Within PBEsol, cubic CuNi₃S₄ (P4̄3m) is found to have a volume of 15.5 Å³/atom.

tetragonal HfIn₂Pt₁₂Zr (I4/mmm) (ε_biax = +1.5% in the (110) plane) was studied in HSE12s, where its volume equals 16.2 Å³/atom.